## Pb4STeSe2 (P2_1/m, No. 11)
PBEsol results
ΔE_mix vs. R-3m Pb4SSe3 and R-3m Pb4STe3: 6.903 meV/atom

## Pb8S2Te5Se (P2/m, No. 10)
PBEsol results
ΔE_mix vs. R-3m Pb4SSe3 and R-3m Pb4STe3: 3.906 meV/atom